CuNb2O6 (P42/mnm) by evGW0@r2SCAN -> computed band gap 2.39 eV [experimental value: CuNb2O6 (phase not stated): band gap 1.9 eV (powder, p-type, solution combustion synthesis, calcined at 600 C)]
SnPbAs2 (R3m), +1.2% shear strain between [11-20] and [1-100] by HSE06 -> computed band gap 0.00 eV
orthorhombic Ru₃Co (No. 44) by PBEsol+DMFT -> computed band gap 0.00 eV
rhombohedral CaS₂C₂O₆F₆ (No. 148), (0001) plane strained biaxially by +1.2% by HSE06+D3(BJ) -> computed band gap 8.57 eV
WSn2S2Se4 (P3m1), at 3 GPa by HSEsol -> computed band gap 0.00 eV
monoclinic LaRuAl (No. 12) by r2SCAN+rVV10 -> computed band gap 0.00 eV
SrBa2Te3 (P-3m1) by DD-RSH-CAM -> computed band gap 2.67 eV
orthorhombic ZrMo₅ (No. 65) by HSE06 -> computed band gap 0.00 eV